{"formula": "Sr4Sb2O", "sg": "P21/m", "xc": "r²SCAN+rVV10", "conduction-band effective mass 4° off the bc-plane normal [m_0]": 0.18, "conduction-band effective mass along b [m_0]": 0.22, "electron effective mass at 4° from the c axis [m_0]": 0.68}
{"formula": "NaLa2AlS5", "sg": "Cmc21", "xc": "r2SCAN meta-GGA", "electron m* (∥ a) [m_0]": 0.46, "electron mass parallel to the c-axis [m_0]": 0.71, "conduction-band effective mass along b [m_0]": 4.7}
{"formula": "RbLaBeSe3", "sg": "Cmcm", "xc": "r²SCAN+rVV10", "electron m* (∥ a) [m_0]": 0.46, "conduction-band effective mass along b [m_0]": 1.0, "electron mass parallel to the c-axis [m_0]": 1.2}
{"formula": "NiAu2GeO4", "sg": "P2/m", "xc": "r²SCAN+U", "electron effective mass along a direction 4° from the reciprocal axis c* [m_0]": 0.35, "conduction-band effective mass along b [m_0]": 0.58, "electron effective mass me* at 4° from a [m_0]": 0.81}
{"formula": "Ba3CaSb2O9", "sg": "C2/c", "xc": "r2SCAN meta-GGA", "electron effective mass at 20° from the c axis [m_0]": 0.42, "conduction-band effective mass along b [m_0]": 0.50, "conduction-band effective mass 20° off the bc-plane normal [m_0]": 0.52}
{"formula": "AgPaVS4", "sg": "Imma", "xc": "r2SCAN meta-GGA", "conduction-band effective mass along b [m_0]": 3.1, "electron m* (∥ a) [m_0]": 5.9, "electron mass parallel to the c-axis [m_0]": 15}
{"formula": "FeAsO4", "sg": "P3121", "xc": "r²SCAN+U", "in-plane electron effective mass m*ab [m_0]": 19}
{"formula": "C9H14ClNO4", "sg": "P-1", "xc": "r²SCAN+rVV10", "electron effective mass me* at 6° from a [m_0]": 3.6, "effective mass of electrons at an angle of 2° to the crystallographic b axis [m_0]": 5.5}
{"formula": "LiAgMgF4", "sg": "Imma", "xc": "r2SCAN meta-GGA", "electron mass parallel to the c-axis [m_0]": 0.63, "conduction-band effective mass along b [m_0]": 0.67, "electron m* (∥ a) [m_0]": 0.72}
{"formula": "MgC20N2F28", "sg": "P-1", "xc": "r²SCAN+rVV10", "electron effective mass me* at 3° from a [m_0]": 0.86, "effective mass of electrons at an angle of 15° to the crystallographic b axis [m_0]": 1.1, "electron effective mass along a direction 5° from the reciprocal axis c* [m_0]": 2.2}
{"formula": "Ba3PtSe2", "sg": "Immm", "xc": "r²SCAN+rVV10", "electron m* (∥ a) [m_0]": 0.52, "conduction-band effective mass along b [m_0]": 0.82, "electron mass parallel to the c-axis [m_0]": 1.2}
{"formula": "RbMgPuTe3", "sg": "P21/m", "xc": "r²SCAN+rVV10", "conduction-band effective mass along b [m_0]": 3.1}
{"formula": "Y2Cr4Ga3N3", "sg": "C2/c", "xc": "r2SCAN meta-GGA", "electron mass parallel to the c-axis [m_0]": 0.83, "electron effective mass m* parallel to the reciprocal axis a* [m_0]": 1.6, "conduction-band effective mass along b [m_0]": 1.6}
{"formula": "C15H15FN4O2S2", "sg": "P-1", "xc": "r²SCAN+rVV10", "electron effective mass along [1−10] [m_0]": 2.6}
{"formula": "K6MnSe4", "sg": "P63mc", "xc": "r²SCAN+rVV10", "in-plane electron effective mass m*ab [m_0]": 0.39, "electron mass parallel to the c-axis [m_0]": 0.44}
{"formula": "Hg3SnTe2F6", "sg": "P-3m1", "xc": "r²SCAN+rVV10", "in-plane electron effective mass m*ab [m_0]": 0.47, "electron mass parallel to the c-axis [m_0]": 0.71}
{"formula": "Na2PdO2", "sg": "Immm", "xc": "r2SCAN meta-GGA", "electron m* (∥ a) [m_0]": 0.58, "electron mass parallel to the c-axis [m_0]": 1.3, "conduction-band effective mass along b [m_0]": 3.3}
{"formula": "Rb2Np3HfO12", "sg": "R-3m", "xc": "r2SCAN meta-GGA", "in-plane electron effective mass m*ab [m_0]": 2.1}
{"formula": "NaCrBr4", "sg": "C2/m", "xc": "r²SCAN+U+rVV10", "conduction-band effective mass along b [m_0]": 0.82, "electron m* (∥ a) [m_0]": 3.7}
{"formula": "BaAg(SeO3)2", "sg": "C2/c", "xc": "r2SCAN meta-GGA", "electron effective mass along a direction 21° from the reciprocal axis c* [m_0]": 4.5, "conduction-band effective mass along b [m_0]": 10, "effective electron mass at 8° to the [10−1] direction [m_0]": 34}
{"formula": "C4H16As2N2O8", "sg": "P21/c", "xc": "r²SCAN+rVV10", "electron effective mass me* at 16° from a [m_0]": 0.67, "conduction-band effective mass along b [m_0]": 0.70, "electron effective mass along a direction 16° from the reciprocal axis c* [m_0]": 0.95}
{"formula": "C9H16B9NO", "sg": "P-1", "xc": "r²SCAN+rVV10", "effective electron mass at 14° to the [1−1−1] direction [m_0]": 7.7, "effective electron mass at 30° to the [111] direction [m_0]": 17}
{"formula": "Mg3(TeO3)2Br2", "sg": "C2/m", "xc": "r²SCAN+rVV10", "conduction-band effective mass along b [m_0]": 0.45, "electron effective mass along a direction 6° from the reciprocal axis c* [m_0]": 0.96, "electron effective mass me* at 6° from a [m_0]": 1.5}
{"formula": "BaMgBiH", "sg": "P3m1", "xc": "r²SCAN+rVV10", "in-plane electron effective mass m*ab [m_0]": 0.19, "electron mass parallel to the c-axis [m_0]": 1.0}